Computed values

rev-vdW-DF2 run on Q³ α-cristobalite SiO₂(101) surface (4.9 SiOH nm⁻²), band of the O-H stretch of weakly hydrogen-bonded OH bonded to Hf and Si (one mode per cell) at the reacting site after the step Ga-O-H* + HfCl4 → Ga-O-HfCl3* + HCl (earlier: GaMe3 binds at O-H and loses Me as CH4, then H2O replaces the grafted group's Me with OH, releasing CH4 (twice)), cell area 1.6 nm² (remark: not checked against measurements; the product may have lower forms) finished: infrared band strength per cell for out-of-plane polarisation = 12 km/mol